Computed values

Formula; Space group; Case; Functional; Result
PtCo7; Immm; -; PBEsol+DMFT; "largest lasting moment of a d shell in the paramagnet 1.119 μB; largest instantaneous moment of a d shell 1.740 μB; mass enhancement of the quasiparticles 2.663"
NiCu4; -; (110) film, about 8 Å thick ({210} on the underlying cubic axes); PBEsol+DMFT; "largest lasting moment of a d shell in the paramagnet 0.164 μB; largest instantaneous moment of a d shell 0.956 μB; mass enhancement of the quasiparticles 1.339"
Al4Ni2PtCo; I4/mmm; Si_Al, site fraction 1/16; PBEsol+DMFT; "largest lasting moment of a d shell in the paramagnet 0.436 μB; largest instantaneous moment of a d shell 1.369 μB"
(100) Mn4HfAs2 surface; P4_2/mnm; thickness t = 6.9 Å; PBEsol+DMFT; "largest lasting moment of a d shell in the paramagnet 3.572 μB; largest instantaneous moment of a d shell 3.727 μB"
Ir6MnTi5; Immm; Zr_Ti (next to 8 Ir), site fraction 1/10; PBEsol+DMFT; "largest lasting moment of a d shell in the paramagnet 2.588 μB; largest instantaneous moment of a d shell 3.059 μB"
PtCo3; I4/mmm; -; PBEsol+DMFT; "largest lasting moment of a d shell in the paramagnet 1.113 μB; largest instantaneous moment of a d shell 1.739 μB"
NiCoIr2Al3Sc; Cm; -; PBEsol+DMFT; "largest lasting moment of a d shell in the paramagnet 0.292 μB; largest instantaneous moment of a d shell 1.405 μB; mass enhancement of the quasiparticles 1.292"
Ir4Co5; -; (110) film, about 11 Å thick ({100} on the underlying cubic axes), with Rh for the outermost Co; PBEsol+DMFT; "largest lasting moment of a d shell in the paramagnet 0.473 μB; largest instantaneous moment of a d shell 1.556 μB; mass enhancement of the quasiparticles 1.426"